Simulation summary

compound & symmetry & system & lab value & method & E$_{form}$ [eV per atom] \\
\hline
GaGe$_2$As & No. 160 & - & - & DFT-r2SCAN & -0.19 \\
ZnMnO$_2$ & No. 122 & - & - & r2SCAN+U & -1.82 \\
Sc$_2$Ni$_4$Cu$_2$Ga$_5$ & No. 200 & - & - & DFT-r2SCAN & -0.49 \\
FeScGaAlN$_4$ & No. 8 & - & - & DFT-r2SCAN & -1.06 \\
Mn$_6$MoReN$_8$ & No. 216 & - & - & DFT-r2SCAN & -0.51 \\
ZnHfS$_3$ & No. 62 & no spin & - & r2SCAN+rVV10 & -1.32 \\
HfZrO$_4$ & No. 65 & - & - & DFT-HSE06 & -3.58 \\
ScWCu2C & P3 & - & - & DFT-r2SCAN & -0.14 \\
Hg$_2$Cd$_3$Se$_5$ & No. 166 & - & - & r2SCAN+rVV10 & -0.43 \\
Ti$_4$Mn$_2$C$_5$As & No. 194 & - & - & DFT-r2SCAN & -0.68 \\
Nb4B & P42/mnm & - & - & DFT-r2SCAN & -0.30 \\
Fe$_2$CoSi & No. 129 & - & - & DFT-r2SCAN & -0.33 \\
Co$_2$Ni$_3$In & No. 160 & - & - & DFT-r2SCAN & 0.13 \\
ZnAlPO & No. 3 & - & - & r2SCAN+rVV10 & -1.47 \\
Sc2SnO5 & Pnma & no spin & - & r2SCAN+U & -3.04 \\
FeTe$_2$ & No. 205 & - & FeTe2 (ε, Pnnm): formation enthalpy = -17.3 kcal/mol (298 K) & DFT-r2SCAN & -0.04 \\
Cr$_3$Al$_2$Ge & No. 164 & - & - & DFT-r2SCAN & -0.07 \\
ScHf(CN$_2$)$_2$N & No. 12 & - & - & r2SCAN+rVV10 & -1.06 \\
TiSnO$_4$ & No. 65 & - & - & DFT-r2SCAN & -2.57 \\
Sr$_7$Ta$_4$V$_2$O$_{21}$ & No. 155 & - & - & DFT-r2SCAN & -3.22 \\
MnBe$_2$ & No. 194 & - & - & DFT-r2SCAN & -0.24 \\
YMgAuO$_3$ & No. 11 & - & - & DFT-r2SCAN & -2.53 \\
alpha-Na$_3$SbS$_4$ & - & - & - & DFT-HSE06 & -0.86 \\
VCo$_{12}$Ni$_{10}$B$_6$ & No. 225 & - & - & DFT-r2SCAN & -0.12 \\